Crystal, Space group, Case, Functional, Remark, Result
hexagonal Mo1 P1, "P-6m2, #187", r2SCAN structure, HSE06 + Boltzmann transport with a constant relaxation time, the same calculation in r2SCAN missed its lab check on Hall coefficients for a constant mean free path; the mean Hall coefficient's sign depends on the scattering that is assumed, "low-field Hall coefficient R_0 for H ∥ a at T = 295 K 1.07 ×10⁻¹⁰ m³/C; ordinary part of the weak-field Hall coefficient at 295 K for H//c (R_H < 0 if electron-like) -3.27 ×10⁻¹⁰ m³/C; low-field ordinary Hall constant at 295 K, averaged over field directions (positive if hole-like) -0.377 ×10⁻¹⁰ m³/C"
tetragonal Si1 Zr2, "I4/mcm, #140", r2SCAN structure, PBEsol + Boltzmann transport with a constant mean free path, the same calculation in r2SCAN missed its lab check; a component's sign depends on the scattering that is assumed; so anisotropic that a polycrystal's value can lie far from the mean, "low-field Hall coefficient R_0 for H ∥ a at T = 295 K 0.200 ×10⁻¹⁰ m³/C; ordinary part of the weak-field Hall coefficient at 295 K for H//c (R_H < 0 if electron-like) 8.13 ×10⁻¹⁰ m³/C; low-field ordinary Hall constant at 295 K, averaged over field directions (positive if hole-like) 2.85 ×10⁻¹⁰ m³/C"
orthorhombic Ni4 Si1 Y1, "Cmmm, #65", "r2SCAN structure, axes c < a < b", r2SCAN + Boltzmann transport with a constant mean free path, "this method missed its lab check; the bands' parts of the mean Hall coefficient nearly cancel, so unequal scattering could change even its sign", "low-field Hall coefficient R_0 for H ∥ a at T = 295 K 0.722 ×10⁻¹⁰ m³/C; weak-field ordinary Hall coefficient at 295 K with the magnetic field along the b axis 0.363 ×10⁻¹⁰ m³/C; ordinary part of the weak-field Hall coefficient at 295 K for H//c (R_H < 0 if electron-like) -0.410 ×10⁻¹⁰ m³/C; low-field ordinary Hall constant at 295 K, averaged over field directions (positive if hole-like) 0.225 ×10⁻¹⁰ m³/C"
cubic Ga1 Mg3 Ni2, "Fd-3m, #227", r2SCAN structure, HSE06 + Boltzmann transport with a constant relaxation time, the same calculation in r2SCAN missed its lab check on Hall coefficients for a constant mean free path, "ordinary R_H (295 K, B → 0) -0.715 ×10⁻¹⁰ m³/C"
orthorhombic La3 Ni3 Zn1, "Cmcm, #63", "r2SCAN structure, axes a < b < c", HSE06 + Boltzmann transport with a constant mean free path, the same calculation in r2SCAN missed its lab check; a component's sign depends on the scattering that is assumed, "low-field Hall coefficient R_0 for H ∥ a at T = 295 K -3.63 ×10⁻¹⁰ m³/C; weak-field ordinary Hall coefficient at 295 K with the magnetic field along the b axis -0.910 ×10⁻¹⁰ m³/C; ordinary part of the weak-field Hall coefficient at 295 K for H//c (R_H < 0 if electron-like) -2.15 ×10⁻¹⁰ m³/C; low-field ordinary Hall constant at 295 K, averaged over field directions (positive if hole-like) -2.23 ×10⁻¹⁰ m³/C"
hexagonal Cu1 La1 Mg4, "P-62m, #189", r2SCAN structure, PBEsol + Boltzmann transport with a constant relaxation time, the same calculation in r2SCAN missed its lab check on Hall coefficients for a constant mean free path; so anisotropic that a polycrystal's value can lie far from the mean, "low-field Hall coefficient R_0 for H ∥ a at T = 295 K 2.20 ×10⁻¹⁰ m³/C; ordinary part of the weak-field Hall coefficient at 295 K for H//c (R_H < 0 if electron-like) 12.0 ×10⁻¹⁰ m³/C; low-field ordinary Hall constant at 295 K, averaged over field directions (positive if hole-like) 5.46 ×10⁻¹⁰ m³/C"
cubic Ca3 Pb1, "Pm-3m, #221", r2SCAN structure, LAK + Boltzmann transport with a constant relaxation time, "the same calculation in r2SCAN missed its lab check on Hall coefficients for a constant mean free path; its Fermi surface is small, so slight doping could change this greatly; it has a gap, or nearly one, in some functional, so may be no metal; the lattice has imaginary phonons at 295 K in one or more functionals", "ordinary R_H (295 K, B → 0) -281 ×10⁻¹⁰ m³/C"
B2 LuHg, -, r2SCAN structure, PBEsol + Boltzmann transport with a constant relaxation time, the same calculation in r2SCAN missed its lab check on Hall coefficients for a constant mean free path, "ordinary R_H (295 K, B → 0) 0.381 ×10⁻¹⁰ m³/C"